DFT results

cubic TiRhCuSn (space group F4̄3m, #216); optB88-vdW (remark: doubtful: it includes the strain energy of another functional's geometry); formation energy: -0.26 eV/atom
monoclinic ZrTi₇Se₈ (space group Cm, #8); DFT-r2SCAN; formation energy: -1.28 eV/atom
trigonal PtAg (space group P3̄m1, #164); N12 (remark: doubtful: it includes the strain energy of another functional's geometry); formation energy: 0.00 eV/atom
monoclinic Sc₈SnSiGe₂S₄ (space group C2/m, #12); MACE-MPA-0 (machine-learned potential); formation energy: -1.27 eV/atom
monoclinic In₃Ga₂SbAs₄ (space group Cm, #8); DFT-PBEsol; formation energy: -0.18 eV/atom
orthorhombic ScHfAg (space group Pnma, #62); DFT-HSE06 (remark: doubtful: it includes the strain energy of another functional's geometry); formation energy: -0.08 eV/atom
monoclinic SrCa₃Ru₂Ga₂ (space group Cm, #8); DFT-PBEsol; formation energy: -0.18 eV/atom
trigonal LaCu₂P₂ (space group P3̄m1, #164); PET-OMAD-S (machine-learned potential); formation energy: -0.77 eV/atom
Ag2Ti2HfS6 (space group P-31m); MACE-MPA-0 (machine-learned potential); formation energy: -1.06 eV/atom
HfPtSi (space group Pnma); DFT-r2SCAN; formation energy: -1.16 eV/atom
rhombohedral InGaAl₃P₅ (space group R3m, #160); PET-OMat-S (machine-learned potential); formation energy: -0.49 eV/atom
monoclinic Ti₂Ta₃Si₄ (space group P2₁/c, #14); r²SCAN+SOC (remark: doubtful: it includes the strain energy of another functional's geometry); formation energy: -0.69 eV/atom
triclinic Pt₄CoNi₃Ga₄ (space group P1̄, #2); DFT-r2SCAN; formation energy: -0.46 eV/atom
rhombohedral MgRh₂Bi₄ (space group R3̄m, #166); DFT-r2SCAN; formation energy: -0.21 eV/atom
tetragonal Fe₆Co₂PtNi (space group P4mm, #99); optB86b-vdW; formation energy: -0.02 eV/atom
orthorhombic Pd₃Au₅ (space group Cmmm, #65); rSCAN (remark: doubtful: it includes the strain energy of another functional's geometry); formation energy: -0.09 eV/atom
monoclinic AlGaNb₂O₈ (space group Cm, #8); DFT-HSE06; formation energy: -2.75 eV/atom
rhombohedral Na₃CaTa₄N₈ (space group R3̄m, #166); PET-MAD-S 1.6 (machine-learned potential); formation energy: -1.23 eV/atom
Ca3Pd2As4 (space group C2/m); DFT-PBEsol; formation energy: -0.91 eV/atom
tetragonal Ti₂MoWCo₆Pt₆ (space group I4̄2m, #121); TM (remark: doubtful: it includes the strain energy of another functional's geometry); formation energy: -0.30 eV/atom
hexagonal Ti₄BiN₂S (space group P6̄m2, #187); DFT-PBEsol; formation energy: -1.40 eV/atom
tetragonal TiIr₂In (space group I4/mmm, #139); TPSS (remark: doubtful: it includes the strain energy of another functional's geometry); formation energy: -0.59 eV/atom
monoclinic Pt₃Si; PET-OMat-S (machine-learned potential); formation energy: -0.51 eV/atom; vs experiment: Pt3Si (phase not stated): formation enthalpy = -0.546 eV/atom (298 K)
orthorhombic Sr₄Ag (space group Fdd2, #43); MS-PBEl (remark: doubtful: it includes the strain energy of another functional's geometry); formation energy: -0.09 eV/atom